According to DFT-HSE06, O interstitial near the amorphous HfO2/amorphous Al2O3 interface (0.9 Å from interface 2 in a-Al2O3, bonded to 2 O for q = +2 and to 2 Al + 2 Hf for q = -2) (remark: one site in one model; the defect moves or rebonds away from this site; this method missed its lab check) has an a_iso (17O, atom with the most spin, q = -1) of -74.9 MHz. At the HSE06+D3(BJ) level, interstitial O near the interface of amorphous Al2O3 on monolayer MoS2 (5.5 Å into the amorphous Al2O3 from interface 1, bonded to 2 Al + 1 O at charge +1, bonded to 3 Al at charge -2) (remark: one site in one model; this method missed its lab check) shows an a_iso (17O, atom with the most spin, q = +1) of -52.6 MHz. According to DFT-HSE06, a V_O–Al complex (2 Al in place of 2 Hf adjacent to the vacancy) near the HfO2/InGaZnO4 interface (both amorphous) (a-HfO2 side of interface 1, d = 0.0 Å) (remark: one site in one model; the defect moves or rebonds away from this site; this method missed its lab check) has an a_iso (17O, atom with the most spin, q = +1) of -52.2 MHz. At the DFT-HSE06 level, interstitial oxygen near the interface of amorphous Al2O3 on (-201) β-Ga2O3 (0.7 Å into the β-Ga2O3 from interface 1, bonded to 3 Ga at charge +1, bonded to 3 Ga at charge -2) (remark: one site in one model; the defect moves or rebonds away from this site; this method missed its lab check) shows an a_iso (17O, atom with the most spin, q = +1) of -43.7 MHz. At the DFT-HSE06 level, C_i near the SiO2/4H-SiC(1-100) interface (on the amorphous SiO2 side of interface 2 at 0.6 Å, 1 O + 1 Si neighbours in the +2 state and 3 Si in the -2 state) (remark: one site in one model; this method missed its lab check) shows an a_iso (17O, atom with the most spin, q = +1) of -30.1 MHz. At the DFT-HSE06 level, O interstitial near the amorphous Al2O3/amorphous In3GaZn2O8 interface (1.5 Å from interface 2 in a-Al2O3, bonded to 2 O for q = +2 and to 2 Al + 1 Ga for q = -2) (remark: one site in one model; its depth differs with its charge; this method missed its lab check) shows an a_iso (17O, atom with the most spin, q = +1) of -48.8 MHz. According to DFT-HSE06, Zn on Hf's site near the interface of amorphous HfO2 on amorphous InGa3Zn2O8 (0.9 Å into the amorphous HfO2 from interface 2, at a site bonded to 6 O) (remark: one site in one model; this method missed its lab check) has an a_iso (17O, atom with the most spin, q = -1) of -48.8 MHz. According to DFT-HSE06, F interstitial near the amorphous HfO2/amorphous InGaZn4O7 interface (host a-HfO2, depth from interface 1: 4.6 Å, bonded neighbors: 2 Hf at q = +1, 3 Hf at q = -1) (remark: one site in one model; this method missed its lab check) has an a_iso (17O, atom with the most spin, q = 0) of -36.3 MHz. According to DFT-HSE06, an In vacancy with added H near the interface of amorphous HfO2 on amorphous In2O3 (0.8 Å into the amorphous In2O3 from interface 1) (remark: one site in one model; this method missed its lab check) has an a_iso (17O, atom with the most spin, q = +3) of -49.7 MHz. According to DFT-HSE06, an O vacancy with added 2 F near the interface of amorphous ZrO2 on amorphous Al2O3 (0.1 Å into the amorphous Al2O3 from interface 1) (remark: one site in one model; this method missed its lab check) has an a_iso (17O, atom with the most spin, q = +3) of -55.6 MHz.